SCAN gives cubic RhIn₂ in #225 a DOS near EF (about ±0.2 eV) of 0.497 states/eV per atom and a mean magnitude of the group velocity on the Fermi surface of 8.762 10⁵ m/s.

DFT-PBEsol gives tetragonal gadolinium copper oxide (Gd₂CuO₄) in #139 (pressure: 8 GPa) a DOS near EF (about ±0.2 eV) of 0.127 states/eV per atom, a spin polarization ratio near the Fermi energy of 25.62 % and a maximum spin magnetic moment on a single atom of 6.767 μB.

DFT-r2SCAN predicts that MgTi2TaO6 in R3 (+0.8% biaxial strain in the (0001) plane) (remark: doubtful: the average over energy may be far from the value at the Fermi level itself, and can even change the other way) has a DOS near EF (about ±0.2 eV) of 0.430 states/eV per atom.

DFT-HSE06 gives TaRuCoGa in F-43m (+2% biaxial strain in the (111) plane, other dimensions held) a DOS near EF (about ±0.2 eV) of 0.247 states/eV per atom, a spin polarization ratio near the Fermi energy of 99.52 % and a maximum spin magnetic moment on a single atom of 1.551 μB.

PBEsol+D3(BJ) predicts that AlSe2 in P-3m1 has a DOS near EF (about ±0.2 eV) of 0.664 states/eV per atom and a mean magnitude of the group velocity on the Fermi surface of 5.305 10⁵ m/s.

DFT (LDA) predicts that hexagonal WNiP in #189 ([0001] axis strained uniaxially by -3.6%) has a DOS near EF (about ±0.2 eV) of 0.691 states/eV per atom.

DFT-PBEsol predicts that cubic ZrAuF₆ in #225 has a DOS near EF (about ±0.2 eV) of 0.721 states/eV per atom.

optB88-vdW gives tetragonal Pd₅GaP in #123 a DOS near EF (about ±0.2 eV) of 0.140 states/eV per atom.

HISS gives hexagonal ZrNi₆Zn in #187 (cell parameters taken from TiNi₆Zn) a DOS near EF (about ±0.2 eV) of 0.268 states/eV per atom.

DFT-r2SCAN gives orthorhombic TaMoAsP in #44 (+1.5% uniaxial deformation along [100], cell otherwise fixed) a DOS near EF (about ±0.2 eV) of 0.362 states/eV per atom, a mean magnitude of the group velocity on the Fermi surface of 5.007 10⁵ m/s, an elastic strain energy of 3.923 meV/atom and an applied uniaxial stress (σ > 0 for tension) of 5.312 GPa.

DFT-r2SCAN gives tetragonal TiLiAu in #107 (cell parameters taken from TiPdAu) a DOS near EF (about ±0.2 eV) of 0.586 states/eV per atom, a mean magnitude of the group velocity on the Fermi surface of 3.330 10⁵ m/s, a spin polarization ratio near the Fermi energy of 37.34 % and a maximum spin magnetic moment on a single atom of 0.725 μB.

DFT-r2SCAN gives Nb5Te4 in I4/m (+3.38% shear strain between [001] and [100]) a DOS near EF (about ±0.2 eV) of 0.576 states/eV per atom, an elastic strain energy of 4.968 meV/atom and a σ_shear of 2.119 GPa.

DFT-r2SCAN gives BaNiO3-type barium titanium selenide ([0001] axis strained uniaxially by +2%) a DOS near EF (about ±0.2 eV) of 0.222 states/eV per atom, an elastic strain energy of 2.685 meV/atom and an applied uniaxial stress (σ > 0 for tension) of 1.789 GPa.

DFT-PBEsol predicts that tetragonal LuAgP₂ in #129 has a DOS near EF (about ±0.2 eV) of 0.313 states/eV per atom.

DFT-r2SCAN gives cubic TiIr₂Ge in #225 (cell parameters taken from FeIr₂Ge) a DOS near EF (about ±0.2 eV) of 1.530 states/eV per atom and a mean magnitude of the group velocity on the Fermi surface of 2.024 10⁵ m/s.

vdW-DF2 predicts that rhombohedral V₆W in #148 (cell parameters taken from Ta₆W) has a DOS near EF (about ±0.2 eV) of 2.151 states/eV per atom.

TM gives tetragonal LaHgGa₂Al₄ in #123 a DOS near EF (about ±0.2 eV) of 0.338 states/eV per atom.

DFT-r2SCAN gives monoclinic Pd₄InGa₅ in #8 a DOS near EF (about ±0.2 eV) of 0.263 states/eV per atom.

DFT-PBEsol predicts that trigonal NiPd₃InBi in #156 has a DOS near EF (about ±0.2 eV) of 0.578 states/eV per atom.

DFT (LDA) gives trigonal TiTaGaC in #164 a DOS near EF (about ±0.2 eV) of 0.300 states/eV per atom.

WC predicts that CoCuAl in I4mm (-0.75% uniaxial strain along [100]) has a DOS near EF (about ±0.2 eV) of 0.491 states/eV per atom and a mean magnitude of the group velocity on the Fermi surface of 3.842 10⁵ m/s.

DFT (LDA) gives Sn5Si3 in P-4m2 a DOS near EF (about ±0.2 eV) of 0.135 states/eV per atom.

DFT-HSE06 gives orthorhombic WInO₄ in #65 (+2% uniaxial deformation along [010], cell otherwise fixed) (remark: doubtful: the k-mesh, or the interpolation on it, may be too coarse) a DOS near EF (about ±0.2 eV) of 0.058 states/eV per atom.

SCAN predicts that tetragonal RuGa₂ in #123 has a DOS near EF (about ±0.2 eV) of 0.456 states/eV per atom and a mean magnitude of the group velocity on the Fermi surface of 4.780 10⁵ m/s.